First-principles data

| Formula | System | Functional | Remark | Ligand-uptake reaction energy [eV] |
|---|---|---|---|---|
| α-Al2O3(0001) slab with a fluorinated surface holding 15.3 F per nm² | reaction Al* + F* + H(Me2amd)(g) → Al(Me2amd)* + HF(g) (Me2amd = N,N'-dimethylacetamidinate) at a top Al atom (originally bonded to 3 O and 3 F), surface unit cell of 1.37 nm² | rev-vdW-DF2//r2SCAN+rVV10 | not checked against measurements | 1.89 |
| β-ZrF4(100) with one added ZrF4 unit | reaction Zr(CH3)* + F* + Al(CH3)3(g) → Zr(CH3)2* + AlF(CH3)2(g) at the added Zr atom (originally bonded to 6 F), 1.54 nm² cell | RPBE//r2SCAN+rVV10 | not checked against measurements | 0.93 |
| β-ZrF4(100) with one ZrF4 adunit | reaction Zr(NMe2)* + F* + Ga(NMe2)3(g) → Zr(NMe2)2* + GaF(NMe2)2(g) at the added Zr atom (originally bonded to 6 F), surface unit cell of 1.54 nm² | ωB97M-V//r2SCAN+rVV10 | not checked against measurements; a state may be metastable | 0.34 |
| fluorinated (-111) facet of m-ZrO2 carrying 18.0 F per square nanometre | reaction Zr(OCH3)2* + F* + Si(CH3)3(OCH3)(g) → Zr(OCH3)3* + SiF(CH3)3(g) at a top Zr atom (originally bonded to already come out onto the surface, 6.4 Å from its site, and has 6 F), rebuilt surface geometry, in-plane cell area 1.33 nm² | ωB97M-V//r2SCAN+rVV10 | not checked against measurements; includes a rearrangement of the surface; the surface has many rebuilt forms, and lower ones may exist; the surface is metastable, as it has a lower form | -0.30 |